Compound	Symmetry	System	Theory	Remark	Result
rock-salt NbC	Fm-3m	-	DFT-PBEsol	the same as its TO mode, since it is a metal in this method	ω_LO(Γ) 541 cm-1
Ba2TbNbO6	I4/m	on the r2SCAN+D4 structure	DFT (r2SCAN)	of the electrons alone, at long wavelengths	index of refraction (n) 2.11; optical birefringence 0.0145